Calculated properties

According to rev-vdW-DF2, free-standing Janus WSSe ML (2H) containing S at one Se site (remark: not checked against measurements) has a formation energy when neutral (from α-S and solid Se) of -0.57 eV.

According to ωB97M-V//r2SCAN+rVV10, SiBr4 adsorbed at the bare (101) facet of anatase-phase TiO2 (coverage 0.86 per nm², intact) (remark: not checked against measurements; at best metastable, as a reacted form is lower in r2SCAN+rVV10) has a binding energy to the surface (negative if bound) of -1.11 eV.

According to ωB97X-D3(BJ), gaseous GeF3I⁻ (doublet, anion of: trifluoroiodogermane) has a widest F–Ge–I angle of 150 deg.

According to r2SCAN+rVV10//rev-vdW-DF2, Si3H8 adsorbed on Si-terminated NiSi2(111) (remark: the same calculation in rev-vdW-DF2 missed its lab check) has a ΔE_ads (negative for stable adsorption) of -0.51 eV and an E_form using SiH4 gas and H2 gas as references of -0.32 eV.

According to HSE06+D3(BJ)//r2SCAN+rVV10, a 4-atom Ir cluster on bare β-Si3N4(0001) (unreacted with the surface) (remark: the same calculation in r2SCAN+rVV10 missed its lab check; its magnetic state differs between methods; the surface is metastable, as it has a lower form) has an energy of the heaped or upright form less the flat-lying form of 0.19 eV.

At the rev-vdW-DF2 level, CH3O-covered Ru(10-11) (0.93 nm² cell) (remark: the surface itself rearranges) shows a coverage-dependent average formation energy per adsorbate, θ = 13.0 nm⁻², relative to CH4, H2O and H2 in the gas phase of 1.39 eV.

According to scalar-relativistic r2SCAN, the isolated neutral Ca–Hg diatomic system (lowest electronic state found, the interaction energy over the bare nuclei's repulsion) (remark: not checked against measurements) has a screening function at r = 0.7 Å of 0.0218, a screening function at r = 0.8 Å of 0.0149, a screening function at r = 0.9 Å of 0.0104, a screening function at r = 1 Å of 0.00740, a screening function at r = 1.1 Å of 0.00535 and a screening function at r = 1.2 Å of 0.00391.

According to r2SCAN ΔSCF on r2SCAN+rVV10 geometries, a surface Al atom (bonded to 2 F and 3 O, and to Cl of the adsorbate; 3.3 Å below the adsorbate-free surface's top heavy atom) beside intact adsorbed TiCl4 on a-Al2O3 with F coverage of 7.2 nm⁻² (coverage 0.90 per nm²) (remark: its lab check passed, but had no case like this; one small patch, and a learned potential made the glass; the surface is metastable, as it has a lower form; partly dissociated, with a bond stretched by over 18%; its calibration, in a metal, may not carry over; a bond of the surface opens) has an Al 2p3/2 core ionization energy (relative to the vacuum level of the surface with no adsorbate, calibrated using one experimental peak) of 81.67 eV.